Calculated properties

LaCoPdP₂ (110) (space group P4/nmm), 6.2 Å film by HSE06 (remark: doubtful: it includes the strain energy of another functional's geometry) → surface formation energy 1.4 J/m^2
Fe₂Ge (space group I4/mmm) by HISS → net spin moment 1.9 Bohr magnetons per atom